gaseous MnBr(CO)3 (name: bromotricarbonylmanganese) was studied in binary-encounter-Bethe (BEB) theory on Hartree-Fock orbitals with an ωB97M-V threshold (remark: not checked against measurements; its ionization threshold is unsure; Hartree-Fock's electronic state may differ from DFT's), where its total cross section for ionization by electron impact at 70 eV equals 13.6 Å², its total cross section for ionization by electron impact at 100 eV equals 13.8 Å², its total cross section for ionization by electron impact at 200 eV equals 11.9 Å², its total cross section for ionization by electron impact at 500 eV equals 7.48 Å² and its total cross section for ionization by electron impact at 1000 eV equals 4.67 Å².
Within PBEsol ΔSCF on r²SCAN+rVV10 geometries, a Hf atom (in C6H17HfN2O; bonded to 2 N and O, and to 3 O of the surface) of the adsorbed product of the step O-Hf(NEtMe)3* + H2O → O-Hf(NEtMe)2(OH)* + HNEtMe (earlier: Hf(NEtMe)4 binds at O-H and loses NEtMe as HNEtMe) on hydroxylated monoclinic HfO2(001), with 7.6 bridging OH per nm² (coverage 0.95 per nm²) (remark: its lab check passed, but had no case like this; its calibration, in a metal, may not carry over; the product may have lower forms; less sure for a transition metal in a compound) is found to have a Hf 4f7/2 core-electron binding energy (CEBE) from the adsorbate-free substrate's vacuum level on a scale anchored to one measured line of 20.45 eV.
thermal ALD of TaSi2 on Si-terminated TaSi2(10-12) from TaCl5, then SiH3N(CH3)2 (doses: 10 Pa for 2 s then 100 Pa for 10 s, with 5 s purges) was studied in a mean-field microkinetic model on rev-vdW-DF2 (worse than guessing on published processes) (remark: this model missed its lab check; some by-products' volatility is assumed; saturation is unsure, as dense layers rebuild the surface; no growth of TaSi2, with solid Si3N4 favoured; that may be false, as this functional puts deposition too far uphill), where its net number of Si atoms deposited per unit area per cycle at 100 °C equals 0.00 atoms/nm² and its net number of Ta atoms deposited per unit area per cycle at 100 °C equals 0.00 atoms/nm².
alpha-Zr₅Si₄ was studied in rev-vdW-DF2, where its maximum phonon frequency without LO-TO splitting equals 396 cm^-1, its E_ZPE equals 0.042 eV atom⁻¹ and its lattice vibrational entropy at T = 298 K per mol of formula units equals 235.3 J/(mol K).
A Zn atom (bonded to 4 O; 3.64 Å from the defect) at interstitial H (charge -1; as H on metal; nearest metals Zn at 1.9 Å, In at 2.0 Å, In at 2.2 Å, Zn at 3.2 Å and Ga at 3.3 Å) in amorphous InGaZnO_x (In/Ga/Zn molar ratio 5/1/6) was studied in HSE06 on r²SCAN geometries (remark: such values missed their lab check; a learned potential made the glass; usually not the lowest form at this charge), where its zinc-67 quadrupolar coupling C_Q equals -26.0 MHz.
Within ωB97M-V//ωB97X-D3(BJ), gaseous TiF(OH) (name: fluoro(hydroxo)titanium) is found to have a Ti-centred 4s character of the orbital holding the additional electron in the structurally relaxed anion of 66 %, a Ti-centred 3d character of the orbital holding the additional electron in the structurally relaxed anion of 27 %, a residual weight of the relaxed anion's extra-electron orbital after projecting out the occupied free-atom shells of 7 % and an rms radius of the anion orbital holding the extra electron after geometry relaxation of 2.4 Å.
Within HSE06 on r²SCAN+rVV10 geometries, wurtzite GaN with In on 33.3% of the cation sites ((0001) film at +2% biaxial strain, one quasi-random Ga32In16N48 cell) (remark: this method missed its lab check) is found to have a theoretical bandgap energy (counting any defect levels) of 1.97 eV.
anatase TiO₂:Ca,H (1 Ca replacing Ti, 2 interstitial H, 8-formula-unit cell) (minimum-energy configuration among those examined, at zero applied stress) was studied in r²SCAN+rVV10 (remark: this method missed its lab check; these methods wrongly put other TiO2 phases below rutile), where its E − E_rutile equals -1.4 meV per formula unit.